tetragonal CaCoN (No. 131) (double counting: following, bands: r2scan, kelvin: 600) was studied in r²SCAN+DMFT at 600 K, where its DMFT magnetic-ion character of the band-edge states (lesser of the two edge values, 0 if there is no gap or a broad band defines it) equals 0.00 %.
Within r²SCAN+DMFT at 600 K with a fixed double counting, trigonal Mo8N12Ni3 (No. 162) (double counting: fixed, bands: r2scan, kelvin: 600) is found to have a DMFT magnetic-ion character of the band-edge states (lesser of the two edge values, 0 if there is no gap or a broad band defines it) of 0.00 %.
Cr3CAs (Cmcm) (double counting: fixed, bands: r2scan, kelvin: 600) was studied in r²SCAN+DMFT at 600 K with a fixed double counting, where its DMFT magnetic-ion character of the band-edge states (lesser of the two edge values, 0 if there is no gap or a broad band defines it) equals 0.00 %.
Within PBEsol+DMFT at 300 K with a fixed double counting, Ti2Mn3Si (R-3m) (double counting: fixed, bands: pbesol, kelvin: 300) is found to have a DMFT magnetic-ion character of the band-edge states (lesser of the two edge values, 0 if there is no gap or a broad band defines it) of 0.00 %.